With DFT (r2SCAN), we obtain for Y2Hg2In [P4/mbm] (-4.5% biaxial strain in the (100) plane, other dimensions held) a calculated band gap of 0.00 eV. With hybrid DFT (HSE06), we obtain for orthorhombic ZrSn [Cmcm, no. 63] a cell volume per atom of 22.8 Å³/atom. Calculations on Co3GeO4 [I-42m] with r2SCAN+rVV10 yield a magnetic moment of 0.91 Bohr magnetons per atom. With r2SCAN+rVV10, we obtain for tetragonal Nb8Re [I4/mmm, no. 139] (under 12 GPa) a cell volume per atom of 16.5 Å³/atom. Calculations on orthorhombic Mn2IrCo2PdAl2 [Pmmm, no. 47] with DFT (PBEsol) yield a magnetic moment of 1.12 Bohr magnetons per atom. Calculations on NbMoO5 [Pmma] (on the lattice of IrMoO5) with hybrid DFT (HSE06) yield a DOS within ~0.4 eV of E_F of 0.226 states/eV per atom. With HISS, we obtain for orthorhombic Ti3TaC3 [Cmcm, no. 63] a cell volume per atom of 11.4 Å³/atom. Calculations on trigonal KLaFeCl6 [P312, no. 149] (with the lattice vectors of KYFeCl6) with WC yield a DOS within ~0.2 eV of E_F of 0.917 states/eV per atom, a spin polarization near E_F of -100 % and a maximum local spin moment of 3.572 Bohr magnetons. With DFT (r2SCAN), we obtain for Hf6Co4Cu5Au [Amm2] (at 16 GPa) a DOS within ~0.4 eV of E_F of 0.660 states/eV per atom. Calculations on orthorhombic MoCu3 [Pmmm, no. 47] with optB88-vdW (remark: doubtful: it includes the strain energy of another functional's geometry) yield an E_f of 0.23 eV atom⁻¹. With HSEsol, we obtain for monoclinic CoMnVS4 [Cm, no. 8] (parallel spins) a magnetic moment of 0.43 Bohr magnetons per atom. Calculations on rhombohedral HgGaSbSe [R3m, no. 160] (with the lattice vectors of HgGaSbTe) with DFT (r2SCAN) yield a calculated band gap of 0.00 eV.